Cd2SnGeP4 (P1); PBEsol+D3(BJ) (remark: doubtful: it includes the strain energy of another functional's geometry); heat of formation: 0.0 eV per atom
Mg3La3Pt2Zn (P-62m); r2SCAN; heat of formation: -0.8 eV per atom
Re2WS4Te2 (P3m1); r²SCAN-L (remark: doubtful: it includes the strain energy of another functional's geometry); heat of formation: -0.2 eV per atom
MgAgCl3 (P-31m); r2SCAN; heat of formation: -1.5 eV per atom
SrNiAgSi (R3m); PBEsol; heat of formation: -0.3 eV per atom
Fe4IrCuGe2 (P-4m2); PBEsol; heat of formation: -0.1 eV per atom
TaAgGa2 (P4/mmm); MS2; heat of formation: -0.1 eV per atom
PdPt7Sn (Imm2); SCAN+rVV10; heat of formation: -0.2 eV per atom
Pd4Al (I4/m); MS-PBEl; heat of formation: -0.5 eV per atom
InGa2B2Sb5 (R3m); r2SCAN; heat of formation: 0.2 eV per atom
BeCd2Te2Se (Cm); mBEEF (remark: doubtful: it includes the strain energy of another functional's geometry); heat of formation: -0.5 eV per atom
Rb2Pt4SeS5 (Cm); PBEsol; heat of formation: -0.7 eV per atom
Pb7Si4C3 (R3m); r2SCAN; heat of formation: 0.7 eV per atom
V5Re6Si (Cmmm); r2SCAN; heat of formation: -0.4 eV per atom
CsTaCl6 (cesium hexachlorotantalate) (F-43m); r2SCAN; heat of formation: -1.8 eV per atom; vs observed: CsTaCl6 (phase not stated): formation enthalpy = -1410 kJ/mol (single crystal, 298 K)
Ca2MgPt4Ge3 (P-4m2); TM (remark: doubtful: it includes the strain energy of another functional's geometry); heat of formation: -0.8 eV per atom
Ag2CdGeSe2Te2 (Fmm2); OFR2 (remark: doubtful: it includes the strain energy of another functional's geometry); heat of formation: -0.2 eV per atom
Ag4CuAl3 (P2/m); SevenNet-0 (machine-learned potential); heat of formation: -0.1 eV per atom
La2Ni2SnSiP2 (P4mm); PET-OMat-S (machine-learned potential); heat of formation: -0.9 eV per atom
Mg3TaAu4 (P4/mmm); PBEsol; heat of formation: -0.4 eV per atom
Mn4RhPt (F-43m); r2SCAN (remark: not the ground state); heat of formation: 0.2 eV per atom
CaZnTeSO8 (P3m1); PBEsol; heat of formation: -1.5 eV per atom
LaLuP2 (R-3m); HSE06 (remark: doubtful: it includes the strain energy of another functional's geometry); heat of formation: -1.7 eV per atom
C20H14MnO10 (P-1); r²SCAN+rVV10; heat of formation: -0.5 eV per atom